Co<sub>2</sub>Pt<sub>4</sub>Ni<sub>3</sub> (C2/m) / PET-OMat-S (machine-learned potential) / compression modulus 206 GPa
InGaCl<sub>6</sub> (C2) / vdW-DF2 / compression modulus 19 GPa
Zn<sub>3</sub>CdS<sub>2</sub>Se<sub>2</sub> (R-3m) / MACE-MPA-0 (machine-learned potential) / compression modulus 72 GPa
RuAu<sub>7</sub> (I4/mmm) / DFT-PBEsol / compression modulus 180 GPa
K<sub>2</sub>ReF<sub>6</sub> (P-3m1) / SevenNet-0+D3(BJ) (machine-learned potential) / compression modulus 32 GPa
V<sub>3</sub>Rh<sub>2</sub>Pt (P4/mmm) / DFT-r2SCAN / compression modulus 256 GPa
Ba<sub>3</sub>Sr<sub>3</sub>SnPb<sub>2</sub>Ge<sub>3</sub> (C2) / DFT-r2SCAN / compression modulus 33 GPa
Zr<sub>3</sub>MnAl<sub>3</sub>Si<sub>2</sub> (P-62m) / SevenNet-l3i5 (machine-learned potential) / compression modulus 122 GPa
Cd<sub>6</sub>SnSSe<sub>6</sub> (R3m) / DFT-PBEsol / compression modulus 70 GPa
CaS<sub>2</sub> (Pna2<sub>1</sub>) / rev-vdW-DF2 / compression modulus 51 GPa
HfTiNbGe (P4mm) / DFT-r2SCAN / compression modulus 137 GPa
TiCo<sub>2</sub>Al (P4/mmm) / DFT-PBEsol / compression modulus 196 GPa
CoPtNi<sub>2</sub>Al<sub>4</sub> (I4mm) / DFT-PBEsol / compression modulus 183 GPa
IrPd<sub>5</sub>Si<sub>3</sub> (I-4m2) / PET-OMat-S (machine-learned potential) / compression modulus 165 GPa
RbMgLiTe2 (I-4m2) / PET-MAD-S 1.6 (machine-learned potential) / compression modulus 19 GPa
BaCa<sub>3</sub>O<sub>4</sub> (Pm-3m) / rigid-ion Morse (force field) / compression modulus 88 GPa
CsMoSO<sub>6</sub> (P312) / MACE-MPA-0 (machine-learned potential) / compression modulus 44 GPa
Cu3SbS4 (P-43m) / PET-MAD-S 1.6 (machine-learned potential) / compression modulus 17 GPa
Cd<sub>2</sub>Zn<sub>2</sub>Se<sub>3</sub>Te (P3m1) / DFT-PBEsol / compression modulus 53 GPa
KSrAs (P4/nmm) / PET-OMAD-S+D3(BJ) (machine-learned potential) / compression modulus 20 GPa
SrPd<sub>2</sub>CdAl (I-4m2) / DFT-HSE06 / compression modulus 70 GPa
CdZn5S5Se (P3m1) / DFT-PBEsol / compression modulus 72 GPa
Cu<sub>2</sub>BiMnSe<sub>4</sub> (I-42m) / MACE-MPA-0 (machine-learned potential) / compression modulus 44 GPa
MoW2Ge (Ama2) / PET-OMat-S (machine-learned potential) / compression modulus 255 GPa